Simulation summary

| formula | symmetry | case | method | remark | result | lab value |
|---|---|---|---|---|---|---|
| strontium titanium trioxide (SrTiO<sub>3</sub>) | P4mm | - | DFT (r2SCAN) | has imaginary modes | high-frequency dielectric constant 5.53; RI 2.35; birefringence Δn 0.038; below-bandgap Fresnel reflectance 0.163; α<sub>e</sub> 8.58 Å³ per formula unit; maximum polar LO phonon wavenumber 781 cm⁻¹ | SrTiO3 (Pm-3m): electronic permittivity 6.1 (from refractive index squared); SrTiO3 (cubic perovskite, Pm-3m): refractive index 2.38 (single crystal, n0); SrTiO3 (phase not stated): size of the birefringence 0.001 (single crystal, 99% 18O-substituted, ferroelectric, approximate low-temperature maximum, zero field, rotating analyzer) |
| triclinic C4H6AgN3O3S | P-1, No. 2 | CB electrons | HSE06 + SOC | - | Seebeck coefficient S at T = 900 K and doping concentration 1e+18 cm⁻³ -697 uV/K; Seebeck coefficient S at T = 900 K and doping concentration 1e+19 cm⁻³ -498 uV/K; Seebeck coefficient S at T = 900 K and doping concentration 1e+20 cm⁻³ -300 uV/K; Seebeck coefficient S at T = 900 K and doping concentration 1e+21 cm⁻³ -101 uV/K | - |
| Ru3Al2B2 | Cmmm | - | DFT (r2SCAN) | - | superconducting Tc (mu* = 0.10) 11 K; superconducting Tc (mu* = 0.16) 7.5 K | - |
| A15 trimolybdenum silicide | Pm-3n | 2p core orbital of silicon, reference: silicon, in space group 227 | DFT (r2SCAN) | - | core-electron binding energy (CEBE) measured from the Fermi level 99.54 eV; core-electron binding energy shift (ΔCEBE) 0.75 eV; core-level shift in the initial-state approximation 0.88 eV; final-state part of the XPS binding energy shift -0.13 eV | - |
| lanthanum bismuth oxide LaBiO<sub>4</sub> | C2/c | - | DFT (r2SCAN) | - | vibrational Helmholtz free energy at 50 K 56 meV per atom; vibrational Helmholtz free energy at 100 K 53 meV per atom; vibrational Helmholtz free energy at 200 K 42 meV per atom; vibrational Helmholtz free energy at 298 K 22 meV per atom; vibrational Helmholtz free energy at 600 K -78 meV per atom; vibrational Helmholtz free energy at 1000 K -267 meV per atom | - |
| SrSi7N10 | Pc | - | DFT (r2SCAN) | - | percent change in lattice parameter a per 1% change in volume 0.30; percentage b-axis strain at 1% volumetric strain 0.34; per cent change in c-axis length for a unit-cell volume change of 1 per cent 0.31 | - |
| rubidium potassium thallium chloride Rb<sub>3</sub>KTl<sub>2</sub>Cl<sub>6</sub> | C2/m | - | r²SCAN+rVV10 | - | root-mean-square displacement of thallium atoms along a at 298 K 0.185 angstrom; rms displacement of Tl along the b axis at 298 K 0.188 angstrom; r.m.s. amplitude of thermal vibration of Tl along the c-axis at T = 298 K 0.182 angstrom; root-mean-square displacement of chlorine atoms along a at 298 K 0.188 angstrom; rms displacement of Cl along the b axis at 298 K 0.190 angstrom; r.m.s. amplitude of thermal vibration of Cl along the c-axis at T = 298 K 0.186 angstrom | - |
| manganese indium chromium selenide MnInCr<sub>4</sub>Se<sub>8</sub> | F-43m | - | DFT (r2SCAN) | - | rms atomic displacement of manganese per Cartesian direction at 298 K 0.103 angstrom; rms atomic displacement of indium per Cartesian direction at 298 K 0.099 angstrom; rms atomic displacement of chromium per Cartesian direction at 298 K 0.092 angstrom; rms atomic displacement of selenium per Cartesian direction at 298 K 0.095 angstrom | - |